Relaxed structures from a DFT study of these cases:
- atomic B on the Al-terminated Al3Ti(110) surface; 1.4 B atoms/nm²
- subsurface interstitial B under the Al-terminated Al3Ti(110) surface; 1.4 B atoms/nm²
- inward diffusion of B at the Al-terminated Al3Ti(110) surface; 1.4 B atoms/nm²
- outward diffusion of B at the Al-terminated Al3Ti(110) surface; 1.4 B atoms/nm²
- the transition state for diffusion of B into the Al-terminated Al3Ti(110) surface; 1.4 B atoms/nm²

They can include metastable forms, forms that only their symmetry keeps from distorting, and reference structures, such as a clean host or a free molecule. Many lattices were held, and may come from another functional. Learned potentials proposed many of the starting structures, and made any amorphous part.

A slab (42 Al, 1 B and 12 Ti atoms), relaxed in rev-vdW-DF2 with the first 18 atoms held:
55
Lattice="9.1961 0 0 -4.0263 7.6053 0 0 0 24.3" pbc="T T F"
Al 4.598 0 5.5
Al 6.992 1.268 5.5
Al 0.191 2.535 5.5
Al 2.585 3.803 5.5
Al 4.979 5.07 5.5
Al -1.823 6.338 5.5
Ti 0 0 6.854
Al 2.394 1.268 6.854
Ti 4.789 2.535 6.854
Al -2.013 3.803 6.854
Ti 0.381 5.07 6.854
Al 2.776 6.338 6.854
Al 4.598 0 8.209
Al 6.992 1.268 8.209
Al 0.191 2.535 8.209
Al 2.585 3.803 8.209
Al 4.979 5.07 8.209
Al -1.823 6.338 8.209
Al 0.382 5.07 9.513
Al 0.001 0 9.58
Ti 2.394 1.267 9.636
Al 4.788 2.534 9.58
Ti -2.01 3.804 9.641
Ti 2.772 6.336 9.641
Al 4.594 0.011 10.936
Al 6.992 1.267 10.948
Al 0.195 2.523 10.936
Al 2.592 3.793 10.936
Al 4.98 5.07 10.948
Al -1.829 6.347 10.936
Ti 0.381 5.07 12.111
Ti 0.013 0.007 12.312
Ti 4.776 2.528 12.312
Al 7.171 3.795 12.335
Al 2.788 6.344 12.335
Al 2.394 1.267 12.351
Al 4.593 0.032 13.662
Al 6.992 1.267 13.667
Al 0.195 2.502 13.662
Al 2.609 3.78 13.661
Al 4.979 5.07 13.667
Al -1.847 6.36 13.662
Al 0.381 5.068 14.614
Ti 2.394 1.267 15.103
Ti -2.009 3.805 15.096
Ti 2.769 6.335 15.097
Al 0.026 0.014 15.286
Al 4.761 2.521 15.285
Al 6.991 1.268 16.319
Al 4.978 5.07 16.319
Al 0.176 2.7 16.387
Al 2.456 3.906 16.387
Al -1.694 6.233 16.387
Al 0.585 7.44 16.387
B 0.384 5.072 16.676

A slab (42 Al, 1 B and 12 Ti atoms), relaxed in rev-vdW-DF2 with the first 18 atoms held:
55
Lattice="9.1961 0 0 -4.0263 7.6053 0 0 0 24.3" pbc="T T F"
Al 4.598 0 5.5
Al 6.992 1.268 5.5
Al 0.191 2.535 5.5
Al 2.585 3.803 5.5
Al 4.979 5.07 5.5
Al -1.823 6.338 5.5
Ti 0 0 6.854
Al 2.394 1.268 6.854
Ti 4.789 2.535 6.854
Al -2.013 3.803 6.854
Ti 0.381 5.07 6.854
Al 2.776 6.338 6.854
Al 4.598 0 8.209
Al 6.992 1.268 8.209
Al 0.191 2.535 8.209
Al 2.585 3.803 8.209
Al 4.979 5.07 8.209
Al -1.823 6.338 8.209
Ti 2.389 1.271 9.631
Al 4.786 2.541 9.605
Ti -2.013 3.81 9.631
Al 0.384 5.066 9.565
Ti 2.783 6.325 9.607
Al -4.024 7.601 9.565
Al 4.601 0.007 10.905
Al 6.986 1.269 10.905
Al 0.185 2.537 10.937
Al 2.586 3.801 10.941
Al 4.981 5.069 10.941
Al -1.819 6.343 10.937
Ti 9.186 0.005 12.269
Al 2.383 1.291 12.327
Al -2.023 3.826 12.327
Ti 0.386 5.083 12.269
Al 2.79 6.313 12.277
Ti 4.818 2.484 12.452
Al 7.138 1.244 13.551
Al 0.219 2.583 13.636
Al -1.875 6.344 13.636
Al 0.512 7.475 13.552
Al 2.578 3.846 13.663
Al 4.951 5.102 13.663
B 5.314 1.552 14.613
Ti 2.739 6.411 14.984
Al 0.048 0.095 15.13
Ti 2.551 1.365 15.067
Ti 7.017 3.729 15.066
Al 0.278 5.086 15.128
Al 7.005 1.205 16.323
Al 0.155 2.586 16.274
Al 4.71 2.684 16.304
Al 2.461 3.981 16.313
Al 4.903 5.274 16.313
Al -1.841 6.396 16.274
Al 0.62 7.561 16.323

A slab (42 Al, 1 B and 12 Ti atoms), relaxed in rev-vdW-DF2 with the first 18 atoms held:
55
Lattice="9.1961 0 0 -4.0263 7.6053 0 0 0 24.3" pbc="T T F"
Al 4.598 0 5.5
Al 6.992 1.268 5.5
Al 0.191 2.535 5.5
Al 2.585 3.803 5.5
Al 4.979 5.07 5.5
Al -1.823 6.338 5.5
Ti 0 0 6.854
Al 2.394 1.268 6.854
Ti 4.789 2.535 6.854
Al -2.013 3.803 6.854
Ti 0.381 5.07 6.854
Al 2.776 6.338 6.854
Al 4.598 0 8.209
Al 6.992 1.268 8.209
Al 0.191 2.535 8.209
Al 2.585 3.803 8.209
Al 4.979 5.07 8.209
Al -1.823 6.338 8.209
Al 0.381 5.07 9.521
Ti 2.394 1.267 9.622
Al 4.79 2.536 9.572
Ti -2.008 3.806 9.647
Al 5.167 7.604 9.577
Ti 2.77 6.335 9.654
Al 4.588 0.009 10.935
Al 0.195 2.52 10.922
Al 2.586 3.789 10.935
Al -1.833 6.35 10.922
Al 6.983 1.269 10.958
Al 4.975 5.061 10.958
Ti 0.401 5.081 12.174
Al 2.371 1.256 12.311
Ti 4.746 2.513 12.286
Al 7.101 3.76 12.335
Ti 5.15 7.595 12.302
Al 2.768 6.335 12.362
Al 2.546 3.776 13.647
Al 0.527 7.589 13.647
Al 6.925 1.231 13.693
Al 0.167 2.469 13.681
Al 4.911 5.036 13.693
Al -1.891 6.356 13.681
B -0.784 4.454 13.806
Ti 2.306 1.221 15.03
Ti 2.684 6.29 15.091
Al 4.694 2.485 15.197
Al 5.069 7.552 15.194
Ti 7.073 3.745 15.295
Al 0.32 5.038 15.533
Al 2.504 3.705 16.309
Al 0.446 7.594 16.309
Al 6.9 1.167 16.35
Al 0.142 2.408 16.397
Al 4.844 5.051 16.35
Al -1.956 6.369 16.396

A slab (42 Al, 1 B and 12 Ti atoms), relaxed in rev-vdW-DF2 with the first 18 atoms held:
55
Lattice="9.1961 0 0 -4.0263 7.6053 0 0 0 24.3" pbc="T T F"
Al 4.598 0 5.5
Al 6.992 1.268 5.5
Al 0.191 2.535 5.5
Al 2.585 3.803 5.5
Al 4.979 5.07 5.5
Al -1.823 6.338 5.5
Ti 0 0 6.854
Al 2.394 1.268 6.854
Ti 4.789 2.535 6.854
Al -2.013 3.803 6.854
Ti 0.381 5.07 6.854
Al 2.776 6.338 6.854
Al 4.598 0 8.209
Al 6.992 1.268 8.209
Al 0.191 2.535 8.209
Al 2.585 3.803 8.209
Al 4.979 5.07 8.209
Al -1.823 6.338 8.209
Ti 2.388 1.271 9.627
Al 4.783 2.546 9.615
Ti -2.013 3.81 9.627
Al 0.385 5.064 9.563
Ti 2.783 6.324 9.613
Al -4.024 7.599 9.563
Al 4.602 0.005 10.899
Al 6.986 1.267 10.899
Al 0.183 2.537 10.934
Al -1.819 6.346 10.934
Al 2.589 3.798 10.953
Al 4.981 5.065 10.953
Ti 9.192 0.002 12.261
Al 2.381 1.289 12.314
Al -2.023 3.826 12.314
Ti 0.383 5.075 12.261
Al 2.79 6.311 12.29
Ti 4.816 2.484 12.499
Al 7.179 1.265 13.524
Al 0.47 7.449 13.523
Al 0.233 2.596 13.641
Al -1.896 6.337 13.64
Al 2.568 3.861 13.692
Al 4.941 5.117 13.692
B 5.433 1.316 14.693
Ti 2.473 1.341 15.025
Ti 7.08 3.78 15.026
Ti 2.697 6.487 15.025
Al 0.024 0.103 15.13
Al 0.284 5.108 15.129
Al 4.564 2.963 15.579
Al 7.004 1.28 16.328
Al 0.154 2.6 16.277
Al -1.855 6.404 16.276
Al 0.556 7.602 16.328
Al 2.406 4.026 16.409
Al 4.895 5.345 16.409

A slab (42 Al, 1 B and 12 Ti atoms), relaxed in rev-vdW-DF2 with the first 18 atoms held:
55
Lattice="9.1961 0 0 -4.0263 7.6053 0 0 0 24.3" pbc="T T F"
Al 4.598 0 5.5
Al 6.992 1.268 5.5
Al 0.191 2.535 5.5
Al 2.585 3.803 5.5
Al 4.979 5.07 5.5
Al -1.823 6.338 5.5
Ti 0 0 6.854
Al 2.394 1.268 6.854
Ti 4.789 2.535 6.854
Al -2.013 3.803 6.854
Ti 0.381 5.07 6.854
Al 2.776 6.338 6.854
Al 4.598 0 8.209
Al 6.992 1.268 8.209
Al 0.191 2.535 8.209
Al 2.585 3.803 8.209
Al 4.979 5.07 8.209
Al -1.823 6.338 8.209
Ti 2.393 1.27 9.629
Al 4.786 2.538 9.573
Ti -2.013 3.801 9.632
Al 0.383 5.066 9.555
Ti 2.776 6.336 9.635
Al -4.025 7.604 9.576
Al 4.595 0.005 10.914
Al 6.991 1.265 10.942
Al 0.193 2.533 10.934
Al 2.587 3.801 10.939
Al 4.983 5.069 10.941
Al -1.82 6.337 10.933
Ti 0.383 5.076 12.231
Al 2.399 1.263 12.313
Ti 4.783 2.53 12.3
Al 7.18 3.785 12.328
Al 2.79 6.339 12.33
Ti -4.01 7.602 12.299
Al 6.993 1.272 13.644
Al 0.189 2.521 13.643
Al 2.596 3.803 13.649
Al 4.979 5.057 13.639
Al -1.835 6.308 13.64
Al 0.575 7.595 13.58
Ti 2.446 1.257 15.041
Al 0.344 5.03 14.956
Ti 7.168 3.772 15.083
Ti 2.709 6.383 15.076
Al -3.982 7.584 15.23
Al 4.803 2.414 15.311
B 4.257 0.081 15.739
Al 6.996 1.224 16.31
Al 0.2 2.549 16.312
Al 2.544 3.881 16.322
Al 5.015 5.051 16.267
Al -1.623 6.359 16.332
Al 1.063 6.299 17.283

A slab (42 Al, 1 B and 12 Ti atoms), relaxed in rev-vdW-DF2 with the first 18 atoms held:
55
Lattice="9.1961 0 0 -4.0263 7.6053 0 0 0 24.3" pbc="T T F"
Al 4.598 0 5.5
Al 6.992 1.268 5.5
Al 0.191 2.535 5.5
Al 2.585 3.803 5.5
Al 4.979 5.07 5.5
Al -1.823 6.338 5.5
Ti 0 0 6.854
Al 2.394 1.268 6.854
Ti 4.789 2.535 6.854
Al -2.013 3.803 6.854
Ti 0.381 5.07 6.854
Al 2.776 6.338 6.854
Al 4.598 0 8.209
Al 6.992 1.268 8.209
Al 0.191 2.535 8.209
Al 2.585 3.803 8.209
Al 4.979 5.07 8.209
Al -1.823 6.338 8.209
Al 0.483 5.124 9.519
Al 0.014 0.007 9.568
Al 4.755 2.516 9.583
Ti 7.109 3.764 9.566
Ti 2.394 1.268 9.673
Ti 2.819 6.361 9.655
Al 4.65 0.035 10.981
Al 7.02 1.273 10.951
Al 0.249 2.522 10.982
Al 2.644 3.826 10.981
B -0.759 4.466 11.008
Al 4.999 5.09 10.951
Al -1.8 6.394 10.982
Ti 0.08 0.042 12.293
Ti 4.838 2.561 12.296
Al 2.465 1.305 12.388
Al 2.886 6.396 12.36
Al 7.177 3.8 12.477
Ti 0.536 5.152 12.484
Al 4.68 0.078 13.706
Al 7.078 1.309 13.684
Al 0.292 2.565 13.741
Al 2.695 3.826 13.706
Al 5.061 5.118 13.684
Al -1.741 6.405 13.741
Ti 2.48 1.313 15.112
Ti -1.916 3.854 15.149
Ti 2.847 6.376 15.08
Al 0.082 0.043 15.227
Al 4.88 2.583 15.239
Al 0.461 5.113 15.367
Al 7.078 1.302 16.341
Al 5.056 5.122 16.341
Al 4.68 0.061 16.361
Al 0.285 2.556 16.385
Al 2.682 3.836 16.36
Al -1.752 6.404 16.385

A slab (42 Al, 1 B and 12 Ti atoms), relaxed in rev-vdW-DF2 with the first 18 atoms held:
55
Lattice="9.1961 0 0 -4.0263 7.6053 0 0 0 24.3" pbc="T T F"
Al 4.598 0 5.5
Al 6.992 1.268 5.5
Al 0.191 2.535 5.5
Al 2.585 3.803 5.5
Al 4.979 5.07 5.5
Al -1.823 6.338 5.5
Ti 0 0 6.854
Al 2.394 1.268 6.854
Ti 4.789 2.535 6.854
Al -2.013 3.803 6.854
Ti 0.381 5.07 6.854
Al 2.776 6.338 6.854
Al 4.598 0 8.209
Al 6.992 1.268 8.209
Al 0.191 2.535 8.209
Al 2.585 3.803 8.209
Al 4.979 5.07 8.209
Al -1.823 6.338 8.209
Ti 2.395 1.269 9.627
Al 4.786 2.542 9.582
Ti -2.013 3.803 9.622
Al 0.382 5.069 9.566
Ti 2.776 6.336 9.624
Al -4.022 7.599 9.565
Al 4.596 0.009 10.935
Al 6.994 1.267 10.924
Al 0.194 2.53 10.928
Al 2.591 3.792 10.939
Al -1.825 6.348 10.918
Al 4.98 5.067 10.981
Al 2.403 1.282 12.334
Ti 4.799 2.562 12.332
Al -2.015 3.813 12.289
Ti 0.382 5.07 12.262
Al 2.772 6.328 12.297
Ti 5.172 7.586 12.269
Al 4.569 0.028 13.629
Al 6.975 1.241 13.609
Al 0.22 2.516 13.616
Al 2.6 3.817 13.637
Al -1.816 6.34 13.583
Al 4.986 5.081 13.898
Ti -1.959 3.707 14.952
Ti 2.639 6.375 14.968
Al 9.158 0.034 15.066
Ti 2.389 1.265 15.088
Al 0.328 5.059 15.112
Al 4.774 2.655 15.391
B 5.827 4.553 16.232
Al -1.951 6.214 16.24
Al 6.963 1.2 16.27
Al 0.162 2.494 16.279
Al 2.466 3.818 16.277
Al 0.495 7.593 16.264
Al 4.245 5.713 16.849

A slab (42 Al, 1 B and 12 Ti atoms), relaxed in rev-vdW-DF2 with the first 18 atoms held:
55
Lattice="9.1961 0 0 -4.0263 7.6053 0 0 0 24.3" pbc="T T F"
Al 4.598 0 5.5
Al 6.992 1.268 5.5
Al 0.191 2.535 5.5
Al 2.585 3.803 5.5
Al 4.979 5.07 5.5
Al -1.823 6.338 5.5
Ti 0 0 6.854
Al 2.394 1.268 6.854
Ti 4.789 2.535 6.854
Al -2.013 3.803 6.854
Ti 0.381 5.07 6.854
Al 2.776 6.338 6.854
Al 4.598 0 8.209
Al 6.992 1.268 8.209
Al 0.191 2.535 8.209
Al 2.585 3.803 8.209
Al 4.979 5.07 8.209
Al -1.823 6.338 8.209
Al 4.787 2.534 9.54
Ti 2.393 1.267 9.625
Ti 7.179 3.8 9.639
Al 0.379 5.07 9.577
Ti 2.775 6.337 9.633
Al 5.167 7.604 9.577
Al 6.996 1.262 10.94
Al 0.186 2.538 10.942
Al 2.582 3.808 10.93
Al 4.976 5.076 10.94
Al -1.823 6.332 10.942
Al 0.574 7.599 10.93
Ti 4.79 2.535 12.184
Al 2.383 1.26 12.297
Al -2.008 3.804 12.345
Ti 0.39 5.074 12.3
Al 2.774 6.337 12.336
Ti 5.156 7.598 12.31
Al 0.186 2.522 13.641
Al 2.571 3.804 13.64
Al -1.835 6.34 13.642
Al 0.566 7.591 13.643
Al 6.999 1.251 13.653
Al 4.97 5.084 13.653
Al 4.695 2.485 14.806
Ti 2.346 1.242 15.003
Ti 7.139 3.779 15.146
Ti 2.77 6.335 15.077
Al 0.389 5.075 15.262
Al 5.151 7.596 15.258
Al 4.604 0.075 16.305
Al 0.25 2.504 16.28
Al 2.649 3.766 16.304
Al -1.815 6.403 16.281
Al 6.968 1.274 16.412
Al 4.971 5.045 16.411
B 5.673 3.002 16.619

A slab (42 Al, 1 B and 12 Ti atoms), relaxed in rev-vdW-DF2 with the first 18 atoms held:
55
Lattice="9.1961 0 0 -4.0263 7.6053 0 0 0 24.3" pbc="T T F"
Al 4.598 0 5.5
Al 6.992 1.268 5.5
Al 0.191 2.535 5.5
Al 2.585 3.803 5.5
Al 4.979 5.07 5.5
Al -1.823 6.338 5.5
Ti 0 0 6.854
Al 2.394 1.268 6.854
Ti 4.789 2.535 6.854
Al -2.013 3.803 6.854
Ti 0.381 5.07 6.854
Al 2.776 6.338 6.854
Al 4.598 0 8.209
Al 6.992 1.268 8.209
Al 0.191 2.535 8.209
Al 2.585 3.803 8.209
Al 4.979 5.07 8.209
Al -1.823 6.338 8.209
Al 0.387 5.059 9.543
Al 9.195 0 9.572
Al 4.789 2.535 9.572
Ti -2.012 3.8 9.638
Ti 2.777 6.336 9.638
Ti 2.388 1.281 9.721
Al 0.094 2.544 10.868
Al 2.632 3.887 10.867
Al -1.811 6.232 10.894
Al 0.654 7.534 10.895
Al 6.978 1.263 10.951
Al 4.991 5.079 10.951
Ti 0.077 0.068 12.293
Al 2.692 0.706 12.32
Ti 4.691 2.511 12.291
B 1.701 2.577 12.341
Al 7.138 3.774 12.337
Ti 0.428 4.984 12.279
Al 2.827 6.36 12.336
Al 6.973 1.265 13.637
Al 4.994 5.086 13.639
Al -1.798 6.22 13.717
Al 0.657 7.522 13.719
Al 0.08 2.544 13.772
Al 2.642 3.901 13.77
Ti 2.381 1.29 14.922
Ti -2.011 3.805 15.069
Ti 2.773 6.338 15.068
Al 0.002 0.01 15.196
Al 4.78 2.538 15.192
Al 0.384 5.065 15.289
Al 4.575 0.016 16.34
Al 6.987 1.275 16.292
Al 4.974 5.077 16.293
Al -1.822 6.367 16.338
Al 0.212 2.527 16.373
Al 2.579 3.775 16.373

A slab (42 Al, 1 B and 12 Ti atoms), relaxed in rev-vdW-DF2 with the first 18 atoms held:
55
Lattice="9.1961 0 0 -4.0263 7.6053 0 0 0 24.3" pbc="T T F"
Al 4.598 0 5.5
Al 6.992 1.268 5.5
Al 0.191 2.535 5.5
Al 2.585 3.803 5.5
Al 4.979 5.07 5.5
Al -1.823 6.338 5.5
Ti 0 0 6.854
Al 2.394 1.268 6.854
Ti 4.789 2.535 6.854
Al -2.013 3.803 6.854
Ti 0.381 5.07 6.854
Al 2.776 6.338 6.854
Al 4.598 0 8.209
Al 6.992 1.268 8.209
Al 0.191 2.535 8.209
Al 2.585 3.803 8.209
Al 4.979 5.07 8.209
Al -1.823 6.338 8.209
Al 4.788 2.536 9.522
Al 0.002 0.002 9.572
Ti 2.401 1.27 9.646
Al 0.379 5.068 9.578
Ti 2.776 6.338 9.622
Ti 7.179 3.8 9.654
Al 6.995 1.255 10.935
Al 2.577 3.815 10.922
Al 4.97 5.079 10.935
Al 0.578 7.59 10.922
Al 0.189 2.524 10.958
Al -1.831 6.339 10.957
Ti 4.812 2.546 12.176
Al 2.317 1.221 12.334
Ti 0.366 5.058 12.302
Al 2.756 6.327 12.311
Ti 5.13 7.583 12.285
Al 7.18 3.797 12.362
Al 6.959 1.239 13.647
Al 4.94 5.054 13.646
Al 0.126 2.5 13.693
Al 2.521 3.822 13.679
Al -1.884 6.298 13.693
Al 0.553 7.539 13.682
B 3.624 1.919 13.805
Ti 2.694 6.289 15.03
Ti 7.097 3.752 15.09
Al 0.287 5.012 15.194
Al 5.081 7.553 15.198
Ti 2.29 1.206 15.295
Al 4.735 2.5 15.526
Al 6.917 1.167 16.309
Al 4.858 5.055 16.307
Al 0.06 2.512 16.351
Al 2.459 3.829 16.396
Al -1.909 6.233 16.351
Al 0.529 7.473 16.396
